Calculated properties

gas-phase dissociative ionization e⁻ + ZnMe(NSi2H6) → Zn(NSi2H6) + CH3⁺ + 2 e⁻ / CCSD(T)//ωB97X-D3(BJ) (remark: not checked against measurements) / thermodynamic threshold (T = 0 K): 13.14 eV
bare Ru(0001) surface, reaction Ru(chd)(CO)3 → C9H7O3Ru* + H* (by C-H scission; Ru(chd)(CO)3 = tricarbonyl(1,3-cyclohexadiene)ruthenium) at a full inhibitor layer of 3-hexyne (bound by hexyne → C6H9* + ½ H2; 3.2 per nm²), less one molecule per cell,, 1.57 nm² cell, gas at 10 Pa / transition-state theory on optB88-vdW//r2SCAN+rVV10 (remark: not checked against measurements; a product has no bond to the surface, and might desorb; assumes that the H is carried off; with estimated vibrations) / log10(r_net / s⁻¹) per site at 150 °C, competing reactions neglected: -12.0 / log10(r_net / s⁻¹) per site at 250 °C, competing reactions neglected: -10.5 / log10(r_net / s⁻¹) per site at 350 °C, competing reactions neglected: -9.4
H2S adsorbed on GaN(0001), with H on three in four of the top Ga atoms, coverage 0.95 per nm², intact / r2SCAN+rVV10 (remark: the slab has an unscreened polarization field) / distortion energy of the surface on adsorption: 0.23 eV / adsorbate contribution to the deformation energy: 0.01 eV / interaction energy of the deformed adsorbate and surface: -1.51 eV / nonlocal dispersion contribution to the adsorption energy: -0.21 eV / change in vibrational zero-point energy (ZPE) due to adsorption: 0.08 eV / highest-frequency harmonic mode of the adsorbate: 2570 cm⁻¹
an adatom of Au on free-standing monolayer SnSe (puckered) / HSE06 (remark: one charge is never the lowest in HSE06 (negative U); such values missed their lab check) / (+/0) defect level above the top of the valence band: 1.12 eV / (+/0) defect level below the bottom of the conduction band: 0.48 eV / (+1/0) transition level referenced to vacuum: -3.65 eV / (0/−) defect level above the top of the valence band: 0.83 eV / (0/−) defect level below the bottom of the conduction band: 0.77 eV / (0/-1) transition level referenced to vacuum: -3.95 eV
gaseous titanium tetrachloride (TiCl4), Cl atom (bonded to Ti; one of 4 alike), isolated molecule / HSE06 ΔSCF on r2SCAN+rVV10 geometries / vacuum-referenced Cl 2p3/2 core-level binding energy calibrated against one experimental peak: 206.06 eV / ΔBE(Cl 2p3/2) vs. Cl bonded to H in HCl(g): -1.32 eV
TaAs (space group I41md), free-standing 1.8 nm thick (112) film, 16 atomic layers, unlike faces with the top one Ta-terminated / PBEsol on rescaled r2SCAN geometries (remark: functionals differ widely on its moments) / largest atomic moment, m_max: 0.00 μB
reaction 2 Zn(C2H5)2(g) + MoO2I2(g) → Mo(s) + 2 Zn(C2H5)I(g) + C2H4(g) + 2 CO(g) + 3 H2(g) / RPBE//rev-vdW-DF2 (remark: this method missed its lab check, putting depositions too far uphill) / E_elec(products) − E_elec(reactants): 3.05 eV / thermodynamic driving force as ΔG of reaction at 200 °C, each gas at 1 bar: -0.81 eV / thermodynamic driving force as ΔG of reaction at 300 °C, each gas at 1 bar: -1.47 eV / thermodynamic driving force as ΔG of reaction at 400 °C, each gas at 1 bar: -2.13 eV
clean InP(110) with adsorbed CH₄, coverage 0.68 per nm², intact / RPBE-D3//r2SCAN+rVV10 (remark: the same calculation in r2SCAN+rVV10 missed its lab check) / adsorption energy, defined as E(adsorbate/surface) − E(surface) − E(free adsorbate): -0.15 eV
C_Si–H complex near the interface between SiO₂ and the polar faces of 4H-SiC, 0.8 Å into the 4H-SiC from interface 1, the Si face, (0001), of 4H-SiC against SiO2 / HISS (remark: one site in one model; the passivant doesn't stay bonded at the defect; not checked against measurements) / hydrogen binding energy (positive when bound, relative to the free atom) for a charge-conserving reaction at q = 0: 2.72 eV / H binding energy Eb (free-atom reference, positive if bound, EF at 4H-SiC midgap): 2.72 eV
amorphous Si₃N₄ with surface densities of 4.3 NH₂ and 4.3 NH per nm², reaction C5H7O2* + H2 → Hacac + H* at a full inhibitor layer of acetylacetone (enol) (bound by Hacac + NH2* → C5H7O2* + NH3; 3.4 per nm²), 1.16 nm² cell / r2SCAN+rVV10 (remark: its edge-sharing tetrahedra may be unusually reactive; one patch of a glass that a learned potential made; the slab has a lower form) / interatomic distance across the newly formed H–Si bond in the relaxed product: 1.49 angstrom
amorphous gallium-zinc oxide (1:1 Ga:Zn), O atom (neighbours Ga at 1.84 Å (which has 3 O), Ga at 1.93 Å (5 O), Ga at 1.97 Å (4 O); 1.97 Å from the defect) at an O vacancy holding one H (charge 0; as H on metal; the missing O was bonded to 3 Ga; nearest metals Ga at 1.8 Å, Ga at 1.9 Å, Ga at 2.3 Å, Zn at 3.1 Å and Zn at 3.2 Å) / HSE06 on r2SCAN geometries (remark: not checked against measurements; a learned potential made the glass; this form is never the stable one in HSE06) / ¹⁷O isotropic hyperfine coupling constant: -86.0 MHz / smallest-magnitude ¹⁷O A-tensor principal component: -59.0 MHz / principal ¹⁷O hyperfine coupling constant of intermediate magnitude: -60.0 MHz / principal ¹⁷O HFCC (largest in magnitude): -138 MHz
unpassivated, adsorbate-free Si(001) surface, 2×1, reaction AsH3(g) → AsH2* + H* (dissociative adsorption; AsH2 goes to the Si atom and H to the Ge atom) at neighbouring atoms of two dimers in one row (bare Si and bare Ge), 2.36 nm² cell / rev-vdW-DF2//r2SCAN+rVV10 (remark: r2SCAN+rVV10 missed its lab check on barriers; a state with two lone dangling bonds may have a lower, spin-polarized form) / energy barrier measured from the adsorbed state: 0.39 eV / transition state energy with respect to the isolated reactants: -0.43 eV / barrier for the reverse reaction: 1.04 eV
one Fe atom on free-standing monolayer 1T-HfS2 with one S vacancy in the upper face, where it lands from above / r2SCAN+rVV10 / net Bader charge of Fe: 0.04 e / local magnetic moment on the Fe atom from Hirshfeld partitioning: 2.91 μB / M_tot: 2 μB / minimum Fe–S separation: 2.33 angstrom / minimum Fe–Hf separation: 2.68 angstrom
the gas-phase dissociative electron attachment e⁻ + RhCl2(NH2) → RhCl2 + NH2⁻ / B2GP-PLYP-D3(BJ)//ωB97X-D3(BJ) (remark: not checked against measurements; a ground state's spin is unsure) / thermodynamic threshold (T = 0 K): 1.83 eV
freestanding Hf₀.₅Zr₀.₅O₂ membrane with (110) faces and 6 cation layers, derived from the tetragonal P42/nmc polymorph, indexed on a 3.6 × 3.6 × 5.2 Å cell, Hf and Zr in alternate planes, with 1 × (O added as a peroxide) on each face per 26 Å² cell / HSE06 on r2SCAN+rVV10 geometries (remark: this method missed its lab check; it may have no barrier to the lower form; only metastable; the k-mesh can miss a band edge) / ionization energy from the bulk VBM at the surface with the higher vacuum level: 8.73 eV / E_vac − E_VBM(bulk) on the side with the lower vacuum level: 8.65 eV
gas-phase dissociative ionization e⁻ + IrMe(CO) → IrMe + CO⁺ + 2 e⁻ / B2GP-PLYP-D3(BJ)//ωB97X-D3(BJ) (remark: not checked against measurements; includes a large, rough spin-orbit shift) / thermodynamic threshold (T = 0 K): 16.52 eV
anatase TiO2 with 4 Al for Ti and 2 O vacancies in 12 formula units, lowest arrangement found, stress-free, space group C2/c / r2SCAN+rVV10 (remark: not checked against measurements) / fractional contribution of oxygen to the valence band edge: 0.95 / fractional contribution of titanium to the valence band edge: 0.05 / Ti weight at the conduction band minimum (CBM): 0.90 / O weight at the conduction band minimum (CBM): 0.09
monoclinic HfO₂, selenium incorporated on the oxygen sublattice (Se_O), in its lowest form at each charge / DD-r2SCAN (remark: not checked against measurements) / Ω_rel at q = 0: 5.5 Å^3 / dE_f/dε for biaxial strain in the (001) plane, tension positive, q = 0: -360 meV/% / dE_f/dε (uniaxial stress ∥ [100], tensile ε > 0, q = 0): -26 meV/%
pristine Cu(111), ordered monolayer of the thiol C7H8S (R-SH → RS* + ½ H2, R = benzyl) / rev-vdW-DF2 (remark: not checked against measurements; without the metal adatoms that real thiolates bind; a small difference, which magnifies errors) / ΔE per added molecule (3.64 → 4.55 molecules/nm², ΔE < 0 favorable): -1.6 eV / ΔE per added molecule (4.55 → 5.21 molecules/nm², ΔE < 0 favorable): 0.8 eV
breakup of surface-bound SiHI into surface-bound SiI and H fragments on (021)-oriented, Si-terminated C49 TiSi₂ (crystal axes chosen so that a < c < b) / harmonic transition-state theory on RPBE//rev-vdW-DF2 / log10(kf/s⁻¹) at 200 °C: 10.7 / log10(kf/s⁻¹) at 300 °C: 11.2 / log10(kf/s⁻¹) at 400 °C: 11.5 / log₁₀(k_−1/s⁻¹), reverse step, per site with θ = 1 for each reacting adsorbate, T = 300 °C: 6.9
gaseous La(SH)⁺, doublet, cation of: (sulfanyl)lanthanum / ωB97X-D3(BJ) / ω_1 (harmonic, 3 modes in ascending order): 349 cm⁻¹ / ω_2 (harmonic, 3 modes in ascending order): 377 cm⁻¹ / ω_3 (harmonic, 3 modes in ascending order): 2700 cm⁻¹
gaseous AlMe2(iPr) / PBE0-D3(BJ) / shortest Al-C distance, centre to ligand: 1.959 angstrom / longest Al-C bond length, centre to ligand: 1.976 angstrom / IAO atomic charge at the Al center: 1.15 e / q(Al) of the central atom from Bader analysis: 2.29 e
monoclinic InGaZnO₄ (space group P2/m, no. 10), aluminum-oxygen pair (Al_Zn–Oᵢ), Ga and Zn ordered in rows, charge 0, spin 1/2, about C1 symmetry, nucleus: Ga with 5 O at 1.82 to 2.18 Å, 1.82 Å from the atom with the most spin / PBEsol on HSE06 geometries (remark: this charge is never the stable one) / ⁶⁹Ga quadrupole coupling constant: -36.1 MHz / integrated spin magnetization in the atom's Voronoi volume: -0.003 electrons
excess boron atom in a-Ta₂N, mean over cells, without zero-point energy / r2SCAN (remark: not checked against measurements; a learned potential made the glass) / solution energy at the most stable site (per atom, from α-rhombohedral B): -1.49 eV